DFT results

VRu4Ge3 in I4/mmm, (100) surface, 6.3 Å film by GGA-PBEsol => specific surface energy 1.62 J m⁻²
AsO$_6$SbSr in P312, no. 149, (11-20) surface, 10.2 Å slab by MACE-MPA-0 (machine-learned potential) => specific surface energy 0.95 J m⁻²
ordered MgS$_{0.5}$Se$_{0.5}$ in I-42d, no. 122, (110) surface, 10.2 Å slab by PET-MAD-S 1.6 (machine-learned potential) => specific surface energy 0.62 J m⁻²
SnTi$_2$Zn in I4/mmm, no. 139, (100) surface, 8.0 Å slab by r2SCAN+D3(BJ) => specific surface energy 1.85 J m⁻²
AgSn4Sb5 in I4/mmm, (001) surface, 15.0 Å film by PET-OMat-S (machine-learned potential) => specific surface energy 0.21 J m⁻²
SrRuSi2 in P21/m, (100) surface, 9.0 Å film by HSE (remark: doubtful: it includes the strain energy of another functional's geometry) => specific surface energy 1.04 J m⁻²
Cu$_2$La$_3$Sn$_2$ in Immm, no. 71, (100) surface, 4.4 Å slab by MACE-MPA-0 (machine-learned potential) => specific surface energy 0.83 J m⁻²
SrPdAuSi2 in I-4m2, (100) surface, 8.7 Å film by PET-MAD-S 1.6 (machine-learned potential) => specific surface energy 1.01 J m⁻²
Bi$_2$RhY in P4/nmm, no. 129, (100) surface, 4.5 Å slab by PET-MAD-S 1.6 (machine-learned potential) => specific surface energy 0.57 J m⁻²
N$_5$ScZr$_4$ in I4/m, no. 87, (110) surface, 10.1 Å slab by PET-MAD-S 1.6 (machine-learned potential) => specific surface energy 2.40 J m⁻²
CuGe$_2$PdSr in I-4m2, no. 119, (100) surface, 8.6 Å slab by BEEF-vdW (remark: doubtful: it includes the strain energy of another functional's geometry) => specific surface energy 0.90 J m⁻²
Ni3Sn-type Pt$_3$U, (0001) surface, 7.4 Å slab by SevenNet-0 (machine-learned potential) => specific surface energy 0.79 J m⁻²
ordered Hf$_{0.25}$Ti$_{0.75}$As$_{0.5}$P$_{0.5}$ in P3m1, no. 156, (11-20) surface, 3.6 Å slab by r²SCAN => specific surface energy 1.21 J m⁻²
TiSiC2 in P3m1, (11-20) surface, 6.5 Å film by WC (remark: doubtful: it includes the strain energy of another functional's geometry) => specific surface energy 2.18 J m⁻²
SbTi$_5$ in Cmmm, no. 65, (010) surface, 6.5 Å slab by HSE (remark: doubtful: it includes the strain energy of another functional's geometry) => specific surface energy 2.33 J m⁻²
Fe3Ge in Pm-3m, (111) surface, 6.2 Å film by PET-OMat-S (machine-learned potential) => specific surface energy 1.61 J m⁻²